rhombohedral CHf2In (space group #166) was studied in r²SCAN, where its atomic volume equals 17.6 Å3/atom.
Co2AuCu (space group P4/mmm) was studied in r2SCAN+SOC, where its density of electronic states g(E) within roughly 0.2 eV on either side of the Fermi level equals 0.519 states/eV per atom, its maximum site-projected spin moment equals 2.001 Bohr magnetons and its largest magnitude of the atomic orbital moment μL equals 0.068 Bohr magnetons.
Within HLE17, monoclinic Ge2SbScTe5 (space group #8) is found to have a me* of 0.20 m_0.
trigonal AgIr2Ru3 (space group #156) was studied in MACE-MPA-0 (machine-learned potential), where its atomic volume equals 14.6 Å3/atom.
La2RhTe (space group R-3m) was studied in PET-OMat-S (machine-learned potential), where its incompressibility equals 55 GPa.
rhombohedral Cd3Se2Te3Zn2 (space group #160) (under biaxial strain of -0.75% in the (0001) plane) was studied in Stillinger-Weber (force field), where its E_strain equals 0.959 meV atom⁻¹ and its avg. in-plane stress (+ = tension) equals -0.701 GPa.
Within PBEsol+DMFT, γ′-Co3Ti is found to have a maximum dynamically screened moment of a d shell in the paramagnetic state of 0.368 Bohr magnetons, a largest equal-time local magnetic moment of any d shell of 1.615 Bohr magnetons and a quasiparticle mass renormalisation of 1.694.
tetragonal CdN2Si (space group #122) was studied in HISS, where its atomic volume equals 11.5 Å3/atom.